Computed values

GW (G0W0@PBE) predicts that β-SiC (uniaxial strain ∥ [110]: -2%) has a calculated E_g of 2.00 eV. When unstrained SiC (cubic, F-43m) is measured, the band gap is 2.39 eV (300 K). DFT (r2SCAN) gives hexagonal diamond Si [P63/mmc] a calculated E_g of 0.62 eV. Measurements on it find an optical gap of 1.2 eV (4H, single crystal). DFT-PBE gives TaVC₂ [P6̄m2] (lattice fixed to that of TaNbC₂) a calculated E_g of 0.00 eV. HSE06@PBE predicts that zinc-blende ZnS [F-43m] has a calculated E_g of 3.40 eV. In the lab, it shows a band gap of 3.7 eV (zincblende, 300 K).